Computed values

Task: estimate the PBEsol+U result for orthorhombic CdZnSe₂ (0 1 0) in Pmc2₁ (14.4 Å film) (remark: doubtful: it includes the strain energy of another functional's geometry).
Answer: γ_surf 0.35 J m-2

Q: What does GGA-PBE give for neutral V_Se in cubic Cd₄S₃Se in P4̄3m (32-atom cell)?
A: The mean outward NN displacement Δr around the defect is -0.354 Å and the maximum host-atom displacement Δr_max is 0.593 Å.

Q: What does vdW-DF-C09 give for Zr_Ca in rhombohedral Ca₂Pd₃Ge in R3̄m (25% Zr)?
A: The mean density of states in a window of roughly ±0.4 eV centred on E_F is 0.531 states/eV per atom.

Task: estimate the PBE+D3(BJ) result for an ultrathin sheet of monoclinic W₂MoS₅Te in Cm (1 layer).
Answer: reciprocal of the direction-averaged inverse hole effective mass 0.542 m₀